Compound & Symmetry & System & Theory & Remark & Result \\
\hline
CaSeF$_{6}$ & No. 148 & conduction electrons & HSE06 + SOC & - & S (300 K, doping 1e+18 cm⁻³) -713 μV/K; S (300 K, doping 1e+19 cm⁻³) -515 μV/K; S (300 K, doping 1e+20 cm⁻³) -320 μV/K; S (300 K, doping 1e+21 cm⁻³) -146 μV/K \\
PtS & P42/mmc & electrons & HSE06 + SOC & - & S (300 K, doping 1e+18 cm⁻³) -488 μV/K; S (300 K, doping 1e+19 cm⁻³) -293 μV/K; S (300 K, doping 1e+20 cm⁻³) -122 μV/K; S (300 K, doping 1e+21 cm⁻³) -44 μV/K \\
Ag$_{2}$HgGeTe$_{2}$Se$_{2}$ & No. 42 & conduction electrons & r²SCAN + SOC & The undoped crystal's own electrons and holes change the coefficient by 10 μV/K or more up to 10¹⁹ per cm³ at 300 K, up to 10¹⁹ at 600 K and up to 10²⁰ at 900 K, and the second set's often at heavier doping and lower temperature too. Those values hang on the overlap, and on giving electrons and holes the same relaxation time. r2SCAN can close a real gap. HSE06 gives these bands a gap of 0.20 eV & S (300 K, doping 1e+18 cm⁻³) -62 μV/K; S (300 K, doping 1e+19 cm⁻³) -119 μV/K; S (300 K, doping 1e+20 cm⁻³) -47 μV/K \\
SrCa(O$_{2}$)$_{2}$ & No. 5 & conduction electrons & HSE06 + SOC & - & S (300 K, doping 1e+18 cm⁻³) -612 μV/K; S (300 K, doping 1e+19 cm⁻³) -415 μV/K; S (300 K, doping 1e+20 cm⁻³) -225 μV/K; S (300 K, doping 1e+21 cm⁻³) -71 μV/K \\
2H-MoSe2 & P63/mmc & electrons & r²SCAN + SOC & The undoped crystal's own electrons and holes change the coefficient by 10 μV/K or more up to 10¹⁸ per cm³ at 900 K, and the second set's often at heavier doping and lower temperature too. Those values hang on the gap, and on giving electrons and holes the same relaxation time. r2SCAN usually makes a gap too narrow. HSE06 gives these bands a gap of 1.46 eV & S (300 K, doping 1e+18 cm⁻³) -628 μV/K; S (300 K, doping 1e+19 cm⁻³) -431 μV/K; S (300 K, doping 1e+20 cm⁻³) -245 μV/K; S (300 K, doping 1e+21 cm⁻³) -100 μV/K \\
Th(NO3)2(OH)2·2H2O & C2/c & holes & r²SCAN + SOC & The holes are so heavy that they may hop rather than move in bands, which the calculation assumes & S (300 K, doping 1e+18 cm⁻³) 804 μV/K; S (300 K, doping 1e+19 cm⁻³) 605 μV/K; S (300 K, doping 1e+20 cm⁻³) 406 μV/K; S (300 K, doping 1e+21 cm⁻³) 203 μV/K \\
Ge$_{2}$SeS & No. 160 & conduction electrons & HSE06 + SOC & - & S (300 K, doping 1e+18 cm⁻³) -512 μV/K; S (300 K, doping 1e+19 cm⁻³) -317 μV/K; S (300 K, doping 1e+20 cm⁻³) -144 μV/K; S (300 K, doping 1e+21 cm⁻³) -36 μV/K \\
Cu4In3AlSe8 & P1 & holes & r²SCAN + SOC & The undoped crystal's own electrons and holes change the coefficient by 10 μV/K or more up to 10¹⁹ per cm³ at 600 K and up to 10²⁰ at 900 K, and the second set's often at heavier doping and lower temperature too. Those values, of which some even have their sign reversed, hang on the gap, and on giving electrons and holes the same relaxation time. r2SCAN usually makes a gap too narrow. HSE06 gives these bands a gap of 1.01 eV & S (300 K, doping 1e+18 cm⁻³) 537 μV/K; S (300 K, doping 1e+19 cm⁻³) 347 μV/K; S (300 K, doping 1e+20 cm⁻³) 182 μV/K; S (300 K, doping 1e+21 cm⁻³) 69 μV/K \\